Calculated properties

Crystal & Symmetry & Case & Method & Remark & Result \\
\hline
Zr$_{2}$W$_{2}$N$_{3}$ & C2/m & - & HISS & - & mean density of states in a window of roughly ±0.2 eV centred on E$_{F}$ 0.170 states/eV per atom \\
NiAl$_{5}$ & P-3m1 & - & LDA & - & mean density of states in a window of roughly ±0.2 eV centred on E$_{F}$ 0.395 states/eV per atom \\
UCoGa$_{5}$ & P4/mmm & +0.5% biaxial strain in the (001) plane & TM & - & mean density of states in a window of roughly ±0.2 eV centred on E$_{F}$ 0.522 states/eV per atom \\
TiCu$_{2}$Al$_{4}$ & R-3m & - & PBEsol & - & mean density of states in a window of roughly ±0.2 eV centred on E$_{F}$ 0.339 states/eV per atom \\
TaNbPt & P4/nmm & - & LAK & - & mean density of states in a window of roughly ±0.2 eV centred on E$_{F}$ 0.755 states/eV per atom \\
CdY & Pm-3m & - & LDA & - & mean density of states in a window of roughly ±0.2 eV centred on E$_{F}$ 1.189 states/eV per atom; Fermi velocity averaged over the Fermi surface 2.912 10⁵ m/s \\
RbCuScF$_{6}$ & P312 & on the lattice of RbCuAlF6 & MS-B86bl & doubtful: the average over energy may be far from the value at the Fermi level itself, and can even change the other way & mean density of states in a window of roughly ±0.2 eV centred on E$_{F}$ 0.617 states/eV per atom \\
Cr$_{4}$N & Pm-3m & - & r2SCAN+SOC & - & mean density of states in a window of roughly ±0.2 eV centred on E$_{F}$ 1.225 states/eV per atom \\
Mn$_{6}$Ge$_{2}$P & P-62m & no spin & AM05 & - & mean density of states in a window of roughly ±0.2 eV centred on E$_{F}$ 1.420 states/eV per atom \\
EuAuZn2Ge & I4mm, #107 & - & PBEsol+SOC & doubtful & mean density of states in a window of roughly ±0.2 eV centred on E$_{F}$ 1.098 states/eV per atom \\
La$_{5}$As$_{4}$Sb & Immm & - & MS-PBEl & - & mean density of states in a window of roughly ±0.2 eV centred on E$_{F}$ 0.085 states/eV per atom \\
Au$_{4}$InSb$_{3}$ & Cmmm & +1.5% biaxial strain in the (010) plane & SCAN & - & mean density of states in a window of roughly ±0.2 eV centred on E$_{F}$ 0.440 states/eV per atom \\
Rh$_{7}$Zn & Fm-3m & - & LDA & doubtful & mean density of states in a window of roughly ±0.2 eV centred on E$_{F}$ 1.206 states/eV per atom \\
SrLaRu2Pb2 & P4mm & on the lattice of SrLaRu2Ge2 & PBEsol & - & mean density of states in a window of roughly ±0.2 eV centred on E$_{F}$ 0.946 states/eV per atom \\
MoRh$_{3}$Al$_{2}$ & P4/mmm & -1.5% uniaxial strain along [001] & r²SCAN & doubtful: the average over energy may be far from the value at the Fermi level itself, and can even change the other way & mean density of states in a window of roughly ±0.2 eV centred on E$_{F}$ 0.312 states/eV per atom \\
SnSe & Pm-3m & - & PBEsol & - & mean density of states in a window of roughly ±0.2 eV centred on E$_{F}$ 0.508 states/eV per atom; Fermi velocity averaged over the Fermi surface 7.620 10⁵ m/s \\
Ba2HfBiO6 & R-3 & - & rMS-RPBEl & - & mean density of states in a window of roughly ±0.2 eV centred on E$_{F}$ 0.242 states/eV per atom \\
Ni$_{4}$Sn$_{3}$Sb & Cm & - & r²SCAN & - & mean density of states in a window of roughly ±0.2 eV centred on E$_{F}$ 0.457 states/eV per atom \\
Sr$_{2}$Ir$_{4}$CuSb$_{3}$ & P-4m2 & - & SG4 & - & mean density of states in a window of roughly ±0.2 eV centred on E$_{F}$ 0.512 states/eV per atom \\
Co$_{2}$Pt & P-3m1 & +2% biaxial strain in the (0001) plane, other dimensions held & PBEsol & - & mean density of states in a window of roughly ±0.2 eV centred on E$_{F}$ 0.906 states/eV per atom; Fermi velocity averaged over the Fermi surface 3.818 10⁵ m/s; spin polarisation near the Fermi level -61.06 %; highest spin moment of any atom 1.795 Bohr magnetons; orbital moment of the most magnetic element 0.094 Bohr magnetons; energy difference ΔE with respect to the unstrained lattice 17.60 meV per atom \\
Mo$_{3}$Pt$_{2}$ & P6$_{3}$/mmc & - & LDA & - & mean density of states in a window of roughly ±0.2 eV centred on E$_{F}$ 1.310 states/eV per atom \\
RuCo$_{4}$Ni$_{5}$ & P3m1 & - & PBEsol+SOC & - & mean density of states in a window of roughly ±0.2 eV centred on E$_{F}$ 1.303 states/eV per atom; highest spin moment of any atom 1.686 Bohr magnetons; maximum absolute site-resolved orbital moment m$_{orb}$ 0.072 Bohr magnetons \\
Ru$_{3}$Ni$_{2}$Cu & P4mm & -2.25% biaxial strain in the (001) plane, other dimensions held & PBEsol & - & mean density of states in a window of roughly ±0.2 eV centred on E$_{F}$ 1.161 states/eV per atom; energy difference ΔE with respect to the unstrained lattice 24.03 meV per atom; average in-plane normal stress (+ tensile, − compressive) -14.76 GPa \\
Se & C2/m & at 6 GPa & rev-vdW-DF2 & doubtful & mean density of states in a window of roughly ±0.2 eV centred on E$_{F}$ 0.577 states/eV per atom \\
V4Mn5 & I4/mmm & - & OFR2 & - & mean density of states in a window of roughly ±0.2 eV centred on E$_{F}$ 0.913 states/eV per atom \\
Fe$_{4}$Cd$_{3}$Ge & P4/mmm & on the lattice of Fe4Al3Ge & r²SCAN & doubtful: it relaxed to a cell whose proportions differ from the given one's by over 8% & mean density of states in a window of roughly ±0.2 eV centred on E$_{F}$ 0.788 states/eV per atom; spin polarisation near the Fermi level -53.29 %; C11 229.3 GPa; C12 145.6 GPa; C13 247.7 GPa; C33 225.4 GPa \\
In$_{4}$N$_{2}$PAs & Cm & - & WC & - & mean density of states in a window of roughly ±0.2 eV centred on E$_{F}$ 0.154 states/eV per atom \\
CaPt2Au4 & I4/mmm & -1.2% uniaxial strain along [110] & HSE06 & - & mean density of states in a window of roughly ±0.2 eV centred on E$_{F}$ 0.284 states/eV per atom; energy difference ΔE with respect to the unstrained lattice 1.351 meV per atom; uniaxial stress (tension positive) -1.950 GPa \\
TiSTe & P3m1 & - & rev-vdW-DF2 & - & mean density of states in a window of roughly ±0.2 eV centred on E$_{F}$ 0.471 states/eV per atom \\
Mo$_{4}$AgGeC$_{2}$ & P-6m2 & - & HSE12s & - & mean density of states in a window of roughly ±0.2 eV centred on E$_{F}$ 0.382 states/eV per atom \\
Zr$_{3}$NbAl$_{2}$C$_{2}$ & P3m1 & - & BEEF-vdW & - & mean density of states in a window of roughly ±0.2 eV centred on E$_{F}$ 0.387 states/eV per atom \\
K$_{2}$N$_{2}$Cl & C2/m & +0.75% uniaxial strain along [100] & v2-sregTM & - & mean density of states in a window of roughly ±0.2 eV centred on E$_{F}$ 0.530 states/eV per atom \\